Calculated properties

* a-Ta2O5, reaction Ta-O + H2 → Ta-H + H-O of one molecule with one Ta-O bond, a single typical 1.95 Å bond between the attacked Ta (bound to 6 O) and the leaving O (bound to 2 Ta, bond angle 145°): r2SCAN+rVV10 (remark: a learned potential made the glass) zero-point energy correction to the pre-reaction complex energy (relative to the free gas and the empty glass) 0.18 eV
* amorphous fluorinated silicon oxide (SiOF) with 7 at.% fluorine (simulation cell Si36F8O68), reaction Si-O + NH3 → Si-NH2 + H-O of one molecule with one Si-O bond, a single typical 1.62 Å bond between the attacked Si (bound to 4 O) and the leaving O (bound to 2 Si, bond angle 141°): r2SCAN+rVV10 (remark: the glass is a bond-switching model) zero-point energy correction to the pre-reaction complex energy (relative to the free gas and the empty glass) 0.06 eV, zero-point energy correction to the transition-state energy relative to the free gas and the empty glass 0.09 eV, reaction-energy zero-point correction ΔZPE (free gas and pristine glass as reference) 0.08 eV
* borophosphosilicate glass with a 3:2:14 molar ratio of boron to phosphorus to silicon (model composition Si28B6P4O75), reaction B-O + HF → B-F + H-O of one molecule with one B-O bond, single representative site, bond length 1.36 Å, bond angle 127° at the leaving O, nearest neighbors 3 O for the attacked B and 1 B and 1 Si for the leaving O: r2SCAN+rVV10 (remark: the glass is a bond-switching model) zero-point energy correction to the pre-reaction complex energy (relative to the free gas and the empty glass) 0.07 eV
* a-GeS2, reaction Ge-S + HF → Ge-F + H-S of one molecule with one Ge-S bond, a single typical 2.26 Å bond between the attacked Ge (bound to 4 S) and the leaving S (bound to 2 Ge, bond angle 82°): r2SCAN+rVV10 (remark: a learned potential made the glass) zero-point energy correction to the pre-reaction complex energy (relative to the free gas and the empty glass) 0.06 eV, zero-point energy correction to the transition-state energy relative to the free gas and the empty glass -0.05 eV, reaction-energy zero-point correction ΔZPE (free gas and pristine glass as reference) 0.03 eV
* a-Zr2Al2O7, reaction Al-O + H2O → Al-OH + H-O of one molecule with one Al-O bond, one typical site, d(Al–O) = 2.08 Å, ∠Al–O–X = 91°, 94° and 109° to this bond, attacked Al coordination 5 O, leaving O coordination 2 Al + 2 Zr: r2SCAN+rVV10 (remark: a learned potential made the glass; other bonds change too) zero-point energy correction to the pre-reaction complex energy (relative to the free gas and the empty glass) 0.10 eV, zero-point energy correction to the transition-state energy relative to the free gas and the empty glass 0.03 eV, reaction-energy zero-point correction ΔZPE (free gas and pristine glass as reference) 0.14 eV
* amorphous As2Se3, reaction As-Se + H2O → As-OH + H-Se of one molecule with one As-Se bond, at one 2.5 Å bond picked as typical, with the attacked As bonded to 3 Se, and the leaving Se to 2 As at an angle of 88° to the bond: r2SCAN+rVV10 (remark: a learned potential made the glass) zero-point energy correction to the pre-reaction complex energy (relative to the free gas and the empty glass) 0.06 eV
* low-k organosilicate glass (SiCOH) with a 1:3 CH3:Si ratio (Si30C10O55H30 supercell), reaction Si-CH3 + HF → Si-F + CH4 of one molecule with one Si-CH3 bond, at a typical Si–C linkage of 1.83 Å, target Si bonded to 3 O and 1 C, leaving C to 3 H and 1 Si, with Si–C–X angles of 110°, 111° and 112°: r2SCAN+rVV10 (remark: the glass is a bond-switching model) zero-point energy correction to the pre-reaction complex energy (relative to the free gas and the empty glass) 0.07 eV, zero-point energy correction to the transition-state energy relative to the free gas and the empty glass -0.02 eV, zero-point contribution to the reaction energy (referenced to the isolated molecule and the empty glass, by-product in the gas phase) 0.04 eV
* Si36N22C28H54 model of a-SiCN:H at 39 at% H, reaction Si-N + H2S → Si-SH + H-N of one molecule with one Si-N bond, one reaction site selected for a low transition state, bond length 1.71 Å, 4 N on the attacked Si, 1 H and 2 Si on the leaving N, angles to that bond at N of 112° and 127°: r2SCAN+rVV10 (remark: the glass is a bond-switching model) zero-point energy correction to the pre-reaction complex energy (relative to the free gas and the empty glass) 0.06 eV
* Si46N32C26H28 model of a-SiCN:H at 21 at% H, reaction Si-H + HF → Si-F + H2 of one molecule with one Si-H bond, cleavage of one 1.49 Å bond chosen for a low-lying transition state, between an attacked Si bonded to 1 H, 1 N and 2 C and a leaving H bonded to 1 Si: r2SCAN+rVV10 (remark: the glass is a bond-switching model; other bonds change too; this glass's gap and easiest reactions may be those of defects) zero-point energy correction to the pre-reaction complex energy (relative to the free gas and the empty glass) 0.03 eV, zero-point contribution to the reaction energy (referenced to the isolated molecule and the empty glass, by-product in the gas phase) -0.15 eV
* BSG dielectric containing four boron atoms per 15 silicon atoms (represented by Si30B8O72), reaction Si-O + H2O → Si-OH + H-O of one molecule with one Si-O bond, breaking one 1.62 Å bond, chosen for its low saddle-point energy, between an attacked Si with 4 O ligands and a leaving O linking 2 Si at an angle of 149°: r2SCAN+rVV10 (remark: the glass is a bond-switching model) zero-point energy correction to the pre-reaction complex energy (relative to the free gas and the empty glass) 0.09 eV, zero-point energy correction to the transition-state energy relative to the free gas and the empty glass -0.01 eV, reaction-energy zero-point correction ΔZPE (free gas and pristine glass as reference) 0.09 eV
* a-Nb2O5, reaction Nb-O + H2O → Nb-OH + H-O of one molecule with one Nb-O bond, a single typical 2.05 Å bond between the attacked Nb (bound to 7 O) and the leaving O (bound to 2 Nb, bond angle 110°): r2SCAN+rVV10 (remark: a learned potential made the glass; other bonds change too) zero-point energy correction to the pre-reaction complex energy (relative to the free gas and the empty glass) 0.12 eV
* amorphous silicon oxycarbide with 9% C and no H (modelled as Si42C10O64), reaction Si-O + H2 → Si-H + H-O of one molecule with one Si-O bond, at one 1.67 Å bond picked for a low transition state, with the attacked Si bonded to 4 O, and the leaving O to 2 Si at an angle of 158° to the bond: r2SCAN+rVV10 (remark: the glass is a bond-switching model) zero-point energy correction to the pre-reaction complex energy (relative to the free gas and the empty glass) 0.03 eV, zero-point energy correction to the transition-state energy relative to the free gas and the empty glass 0.12 eV, reaction-energy zero-point correction ΔZPE (free gas and pristine glass as reference) 0.26 eV